DFT results

Ga5P3As2 (Cm), at 1 GPa | r²SCAN (remark: without LO-TO splitting) | highest zone-center phonon frequency: 379 cm⁻¹